Simulation summary

β-Si₃N₄(0001) slab with 6.0 NH₂ and 6.0 NH surface sites per nm², reaction N-H* + Al(iBu)3 → N-Al(iBu)2* + isobutane (first ligand exchange), computational cell spanning 1.50 nm^2; RPBE//r²SCAN+rVV10 (remark: r2SCAN+rVV10 missed its lab check on barriers); transition-state energy above the adsorbed reactants 1.17 eV; ΔE_TS (vs. separated reactants) 1.27 eV; E_a,rev (from adsorbed products) 1.66 eV; maximum rise in energy from any state to a later one on the full reaction and desorption profile 1.27 eV
In-Ga-O in the amorphous phase (In:Ga at. ratio 1:5), Ga atom (with a share of the trapped electrons; neighbours O at 1.96, 2.00 and 2.15 Å; nearest metal In at 2.96 Å; 3.25 Å from the defect) at an O vacancy holding one H (charge -1; as H on metal; the missing O was bonded to 3 Ga; nearest metals Ga at 2.0 Å, Ga at 2.2 Å, Ga at 2.2 Å, Ga at 3.4 Å and In at 3.5 Å); HSE06 ΔSCF on r²SCAN geometries (remark: not checked against measurements; a learned potential made the glass; it may ionize in a larger cell; metals trap two of the electrons, and in HSE06 such forms are almost never as stable as charge +1; without the cell's charged background, about 0.2 eV higher per unit of positive charge); XPS chemical shift ΔE_b of the Ga 2p level relative to its mean in the defect-free film -0.96 eV
ordered Mg₀.₂₅Zn₀.₇₅Se in P4̄3m, bismuth atom occupying a zinc lattice site, alloy with an ordered atomic arrangement; DD-RSH-CAM; nearest-neighbor Bi-Se distance (charge state +2) 2.71 Å; displacement of Bi from the lattice site in charge state +2 0.01 Å; nearest-neighbor Bi-Se distance (charge state +1) 2.78 Å; displacement of Bi from the lattice site in charge state +1 0.01 Å; nearest-neighbor Bi-Se distance (charge state 0) 2.78 Å; displacement of Bi from the lattice site in charge state 0 0.70 Å
InGaZnO4 in P2/m, Li on Zn's site next to N on O's site, with its cations ordered, on the O site with 2 Ga + 2 Zn neighbours at a mean 2.03 Å, net spin 0 μB at charge 0 and 1 μB at charge -1, in a metastable form at charge 0; r²SCAN + one-dimensional multiphonon theory with HSE06 coupling (remark: one charge is never the lowest (negative U); a lower electronic state was found; one charge would lose its carrier to a band; other routes probably dominate; such values missed their lab check badly, and real capture can be far faster); σ_p(T = 300 K) for direct multiphonon capture of a hole at a defect of charge -1 1.4e-19 cm²